intermediate of the gas-phase ligand exchange Cu(Me-amd) + Al(CH3)3 → Cu(CH3) + Al(Me-amd)(CH3)2, singlet, with both the old and the new bonds; Me-amd: N,N'-dimethylacetamidinate / PBE0-D3(BJ)//ωB97X-D3(BJ) (remark: not checked against measurements) / 298 K enthalpy referenced to the isolated reactants: -250.9 kJ/mol
pre-reactive complex in the gas-phase insertion reaction of MoO2Cl2 with SiCl2 to give MoO2(SiCl3)Cl, in the singlet electronic state / PW6B95-D3(BJ)//ωB97X-D3(BJ) (remark: not checked against measurements) / 298 K enthalpy referenced to the isolated reactants: -50.2 kJ/mol